First-principles data

At the revPBE+D3(BJ) level, β-strontium disilicide [#141] shows a DOS within ~0.4 eV of EF of 0.303 states/eV per atom.

At the PBE level, HfGeSi4C6 [#156] (2 + 2 superlattice) shows an average volume per atom of 12 Å3/atom.

At the r2SCAN+D3(BJ) level, a two-dimensional crystal of tin disulfide (SnS2) (two layers, parallel, S over a deeper S) shows an E_vac − E_CBM of 5.1 eV.

At the MACE-MPA-0 (machine-learned potential) level, Ta2Nb4C3N3 [Pc] (2 + 2 superlattice) shows a formation energy of -0.6 eV/atom.

According to LDA, a sheet of Bi2Te3 (two layers, turned 180°, Te over Te) has a calculated band gap of 0.7 eV.

According to PBEsol, Ru2NbTi [#123] has a DOS within ~0.4 eV of EF of 0.730 states/eV per atom.

At the PBE level, SnCsBrCl2 perovskite [#123] shows a cell parameter a of 5.606 angstrom, a cell parameter along the c axis of 5.931 angstrom, a theoretical density of 3.585 g/cm3, a mean nearest-neighbour (NN) spacing of 3.068 angstrom and a mean interatomic distance between bromine and its 2 nearest neighbouring atoms of 2.965 angstrom.

According to PBEsol, ordered Mg0.25Cd0.25Zn0.5O [#6] (1 + 1 superlattice) has a formation energy of -1.7 eV/atom.

At the PBEsol level, Ni2PtPdCo2 [#156] (2 + 2 superlattice) shows a theoretical density of 12.22 g/cm3, a mean nearest-neighbour (NN) spacing of 2.476 angstrom, a cell parameter a of 2.607 angstrom, a cell parameter along the c axis of 24.77 angstrom, a mean interatomic distance between platinum and its 12 nearest neighbouring atoms of 2.623 angstrom and a mean interatomic distance between palladium and its 12 nearest neighbouring atoms of 2.613 angstrom.

At the PBEsol+D3(BJ) level, InAl2N3 [Imm2] shows a calculated band gap of 1.6 eV.

According to PBE+D3(BJ), a sheet of ZrS2 (two layers, turned 180°, S over Zr) has a calculated lowest direct bandgap of 1.625 eV.

According to LDA, a sheet of CdI2 (two layers, parallel, I over Cd) has an E_vac − E_CBM of 4.2 eV.

At the rSCAN level, NiPtSi [#216] shows an average volume per atom of 14 Å3/atom.

According to PBEsol, chalcopyrite silver aluminium selenide [#122] has a formation energy of -0.6 eV/atom.

According to r2SCAN+D4, In3AlAs2P2 [Pmm2] (2 + 2 superlattice) has a harmonic average of the effective mass of holes over crystal directions of 0.147 m_e.

At the PBE+D3(BJ) level, a two-dimensional crystal of gallium selenide (GaSe) (two layers, parallel, Se over Se) shows an E_vac − E_CBM of 3.9 eV.

According to PBEsol, PtNi2Si [#25] has a calculated band gap of 0.0 eV.

At the HSE06 level, a two-dimensional crystal of indium monosulfide (InS) (two layers, turned 180°, S over S) shows a VBM depth below vacuum of 6.7 eV.

According to r2SCAN, a two-dimensional crystal of gallium telluride (GaTe) (two layers, parallel, Te over a hollow) (remark: doubtful) has an E_vac − E_CBM of 3.9 eV.

According to RPBE, Ta2AsP [Imm2] has a DOS within ~0.4 eV of EF of 0.216 states/eV per atom.

According to optB88-vdW, a two-dimensional crystal of Pt3Se4Te2 has a calculated band gap of 0.0 eV.

At the r2SCAN+rVV10 level, a sheet of PbBi2Te4 shows a VBM depth below vacuum of 5.6 eV.

At the PBEsol level, SnCsClIBr [#47] (1 + 1 superlattice) shows a harmonic average of the effective mass of holes over crystal directions of 0.350 m_e.

According to PET-MAD-S 1.6 (machine-learned potential), Cd3HgS2Te2 [P3m1] has an average volume per atom of 30 Å3/atom.